DFT results

wurtzite aluminum nitride, gold incorporated on the aluminum sublattice, charge +2, spin 1, about C3v symmetry, nucleus: Au with 4 N at 2.07 to 2.10 Å, part of the defect, 2.09 Å from the atom with the most spin | PBEsol on HSE06 geometries (remark: transition-metal guests' couplings missed their lab check; the orbital term is left out, and may be large) | isotropic ¹⁹⁷Au hyperfine coupling a -49.6 MHz | axial ¹⁹⁷Au hyperfine coupling b (A∥ = a + 2b) -12.3 MHz
diamond cubic Si (space group Fd-3m), Au on Si's site next to Te on Si's site, charge +1, spin 1, about C3v symmetry, nucleus: Au with 3 Si at 2.40 Å and 1 Te at 2.74 Å, part of the defect and with the most spin | HSE06 (remark: transition-metal guests' couplings missed their lab check; the ground state is unsure; the orbital term is left out, and may be large) | isotropic ¹⁹⁷Au hyperfine coupling a -53.0 MHz | axial ¹⁹⁷Au hyperfine coupling b (A∥ = a + 2b) -11.4 MHz